r2SCAN run on SiC (silicon carbide) (P63mc), silicon recoil atom, 4H polytype, PKA on one of the inequivalent sites with 4 C nearest neighbors, 192-atom supercell at 0 K, recoil along [0 1 -1 0.21], 68° from the direction to a bonded neighbor, impact parameter 1.7 Å with the Si atom 2.6 Å ahead, single trajectory at a PKA energy of 24.8 eV (remark: not checked against measurements) finished: E_stored (relaxed defect configuration) = 14.27 eV
r2SCAN run on SiO2 (silica), oxygen recoil atom, α-quartz lattice, CN = 2 (Si), N_atoms = 180, T = 0 K, angle of recoil to [11-20] ≈ 3°, to an outward bond vector = 22°, impact parameter b = 0.3 Å for O at 4.9 Å along the recoil direction, E_PKA = 39.1 eV, single run (remark: not checked against measurements) finished: E_stored (relaxed defect configuration) = 5.89 eV
HSE06 on r2SCAN geometries run on Al2O3 (alumina), aluminum recoil atom, corundum lattice, 190-atom box at 0 K, 27.1 eV transferred to an atom with 6 bonds to O, knock-on direction roughly 3° from [0001], 46° from heading straight at a bonded atom, Al atom 2.6 Å ahead lying 0.1 Å off the initial line of flight, single simulation (remark: not checked against measurements) finished: E_stored (relaxed defect configuration) = 2.22 eV
HSE06 on r2SCAN geometries run on SiGe (F-43m), silicon recoil atom, 22.6 eV PKA bonded to 4 Ge, 144-atom supercell, 0 K, recoil along [1 1 0.17], 28° from the direction to a bonded neighbor, impact parameter 0.5 Å relative to the Si atom 3.9 Å ahead, single trajectory (remark: not checked against measurements) finished: E_stored (relaxed defect configuration) = 2.97 eV